Simulation summary

formula & symmetry & case & method & remark & result \\
\hline
TiWCo$_9$Cu & R3m, rhombohedral & uniaxial strain ∥ [1$\bar{1}$00]: -0.75% & r²SCAN & doubtful & density of states N(E) averaged over approximately E$_F$ ± 0.4 eV 0.801 states/eV per atom; spin polarisation in the vicinity of the Fermi level -64.36 %; max. atomic spin moment m$_s$ 1.663 μB; total energy per atom referenced to zero strain 0.420 meV/atom; uniaxial stress (tension positive) -1.508 GPa \\
IrSi & P2$_1$/c, monoclinic & under biaxial strain of +2.4% in the (001) plane & r²SCAN & - & longest Ir–X distance (X = first-shell neighbor) 2.793 angstrom; strain along the (001) plane normal -2.541 % \\
Ta$_4$IrAg$_3$Al$_4$ & Amm2, orthorhombic & pressurized to 10 GPa & PET-MAD-S 1.6 (machine-learned potential) & - & average volume per atom 15.2 A^3/atom \\
Rb4KNaAs2 & P-6m2 & on the lattice of Rb4KNaSb2 & LDA & - & density of states N(E) averaged over approximately E$_F$ ± 0.2 eV 0.693 states/eV per atom \\